Within r²SCAN, HfMnCo2H (space group No. 131) is found to have a heat of formation of -0.3 eV/atom.
TaRu2 (space group No. 71) was studied in r²SCAN, where its heat of formation equals 0.0 eV/atom.
rubidium copper trichloride (RbCuCl3) (space group No. 140) was studied in r2SCAN+rVV10, where its heat of formation equals -1.5 eV/atom.
HoCuSb2 (space group No. 129) was studied in r²SCAN, where its heat of formation equals -0.7 eV/atom.